A Si_i center in trigonal Te was studied in DD-RSH-CAM (remark: a lower state may be missing; a charge may not be stable; a further charge may be stable; this method missed its lab check), where its highest stable charge state equals 2 e and its lower end of the stable charge-state range equals 0.00 e. Within r2SCAN with HSE06 band edges, a Li_Zn center in zincite (ZnO) (remark: a further charge may be stable; this method missed its lab check) is found to have a highest stable charge state of 0.00 e and a lower end of the stable charge-state range of -1 e. A Be_In center in ordered In0.125Al0.875N [Cm, no. 8] (an ordered alloy) was studied in DD-RSH-CAM (remark: a lower state may be missing; a further charge may be stable; this method missed its lab check), where its highest stable charge state equals 3 e and its lower end of the stable charge-state range equals -1 e. Within DD-RSH-CAM, Sr on Hf's site in monoclinic HfO2 [P21/c] is found to have a highest stable charge state of 2 e and a lower end of the stable charge-state range of -2 e. Within DD-RSH-CAM, a Br_C center in zinc-blende SiC (remark: a further charge may be stable) is found to have a highest stable charge state of 3 e and a lower end of the stable charge-state range of 0.00 e. N on Ge's site in GeSi3 [P-4m2] (an ordered alloy) was studied in r2SCAN with HSE06 band edges (remark: this method missed its lab check), where its highest stable charge state equals 1 e. Within r2SCAN with HSE06 band edges, a P_Hf center in ordered Hf0.5Zr0.5O2 [Cmmm, no. 65] (remark: this method missed its lab check) is found to have a highest stable charge state of 1 e and a lower end of the stable charge-state range of -1 e. A Ti_Ga center in alpha-GaN was studied in DD-RSH-CAM (remark: a further charge may be stable; this method missed its lab check), where its highest stable charge state equals 1 e and its lower end of the stable charge-state range equals 0.00 e. Within DD-RSH-CAM, a Rh_Ti center in anatase TiO2 [I4_1/amd, no. 141] (remark: a further charge may be stable) is found to have a highest stable charge state of 3 e and a lower end of the stable charge-state range of -1 e. A Li_i center in beta-Si3N4 was studied in DD-RSH-CAM (remark: a lower state may be missing; a further charge may be stable; this method missed its lab check), where its highest stable charge state equals 1 e and its lower end of the stable charge-state range equals 0.00 e. A Mo_i center in ordered InAs0.25P0.75 [P-43m, no. 215] (an ordered alloy) was studied in r2SCAN+rVV10 with HSE06 band edges (remark: a lower state may be missing; a charge may not be stable), where its highest stable charge state equals 4 e. Br on Se's site in wurtzite CdSe [P63mc] was studied in HSE06 (remark: this method missed its lab check), where its highest stable charge state equals 1 e and its lower end of the stable charge-state range equals 0.00 e. Interstitial B in zinc-blende GaSb [F-43m] was studied in DD-RSH-CAM (remark: a lower state may be missing; the guest may have taken a host atom's site; this method missed its lab check), where its highest stable charge state equals 1 e. A Mg_Li center in trigonal LiNbO3 was studied in r2SCAN with HSE06 band edges (remark: a further charge may be stable; this method missed its lab check), where its highest stable charge state equals 1 e and its lower end of the stable charge-state range equals 0.00 e. Within r2SCAN with HSE06 band edges, Si on B's site in zinc-blende BP [F-43m] (remark: a further charge may be stable; this method missed its lab check) is found to have a highest stable charge state of 1 e and a lower end of the stable charge-state range of 0.00 e. Interstitial As in Pb2ZrTiO6 [R3m] was studied in r2SCAN with HSE06 band edges (remark: a lower state may be missing), where its highest stable charge state equals 5 e. A Pb_Zr center in ZrO2 [Pca2_1, no. 29] was studied in r2SCAN with HSE06 band edges (remark: a further charge may be stable), where its highest stable charge state equals 0.00 e and its lower end of the stable charge-state range equals -2 e. Within HSE06, a F_O center in WO3 [P2_1/c, no. 14] (on the 4e site with 2 W neighbours at a mean 1.91 Å) (remark: a further charge may be stable; this method missed its lab check) is found to have a highest stable charge state of 1 e and a lower end of the stable charge-state range of 0.00 e. Within DD-RSH-CAM, an As_Ga center in beta-Ga2O3 [C2/m, no. 12] (on the 4i site with 6 O neighbours at a mean 2.00 Å) (remark: a further charge may be stable) is found to have a highest stable charge state of 2 e and a lower end of the stable charge-state range of 0.00 e. Within r2SCAN with HSE06 band edges, a F_N center in orthorhombic Ta3N5 (on the 8f site with 3 Ta neighbours at a mean 2.01 Å) (remark: a further charge may be stable) is found to have a highest stable charge state of 2 e and a lower end of the stable charge-state range of 0.00 e. Within DD-RSH-CAM, a H_i center in 2H-WSe2 (remark: not checked against measurements) is found to have a highest stable charge state of 1 e and a lower end of the stable charge-state range of 0.00 e. Within r2SCAN+rVV10 with HSE06 band edges, a Fe_Zn center in zinc-blende ZnTe (remark: this method missed its lab check) is found to have a highest stable charge state of 1 e and a lower end of the stable charge-state range of -1 e. Within HSE06, N on S's site in 1T-HfS2 [P-3m1] (remark: a further charge may be stable; not checked against measurements) is found to have a highest stable charge state of 0.00 e and a lower end of the stable charge-state range of -1 e. Within HSE06, vanadium incorporated on the La sublattice in A-La2O3 (remark: this method missed its lab check) is found to have a highest stable charge state of 2 e. Within HSE06, an As_O center in sinoite (Si2ON2) (remark: not checked against measurements) is found to have a highest stable charge state of 3 e and a lower end of the stable charge-state range of -1 e. Within HSE06, a W_Al center in wurtzite AlN is found to have a highest stable charge state of 3 e and a lower end of the stable charge-state range of -2 e. Within r2SCAN with HSE06 band edges, an Al_i center in alpha-quartz GeO2 (remark: a lower state may be missing; a further charge may be stable) is found to have a highest stable charge state of 3 e and a lower end of the stable charge-state range of 1 e. Within r2SCAN with HSE06 band edges, interstitial F in bixbyite In2O3 [Ia-3] (remark: a lower state may be missing; a further charge may be stable) is found to have a highest stable charge state of 0.00 e and a lower end of the stable charge-state range of -1 e. A Na_i center in diamond-cubic Ge [Fd-3m, no. 227] was studied in HSE06 (remark: a lower state may be missing; this method missed its lab check), where its highest stable charge state equals 1 e and its lower end of the stable charge-state range equals 0.00 e. A Li_Ge center in zinc-blende Ge0.5Si0.5 was studied in HSE06 (remark: a charge may not be stable), where its highest stable charge state equals 1 e and its lower end of the stable charge-state range equals -3 e. Within r2SCAN+rVV10 with HSE06 band edges, a Cl_i center in hexagonal BN (remark: a lower state may be missing) is found to have a highest stable charge state of 1 e and a lower end of the stable charge-state range of -1 e. Within r2SCAN+rVV10 with HSE06 band edges, a Cu_i center in 3R-MoS2 [R3m, no. 160] (remark: a lower state may be missing) is found to have a highest stable charge state of 1 e and a lower end of the stable charge-state range of 0.00 e.